compound & case & theory & remark & formation energy with Fermi level at valence band top (charge +1) [eV] & formation energy with Fermi level at valence band top (charge 0) [eV] & formation energy with Fermi level at valence band top (charge -1) [eV] & formation energy with Fermi level at valence band top (charge -3) [eV] & formation energy with Fermi level in mid gap [eV] \\
\hline
trigonal Te & B interstitial, at the chemical-potential limit giving the lowest formation energy, Δμ(B) = 0 eV (elemental reference) & r2SCAN+rVV10 with HSE06 band edges & an unsure finite-size correction; a lower state may be missing; not checked against measurements & 2.08 & 2.42 & 2.90 & 4.35 & 2.39 \\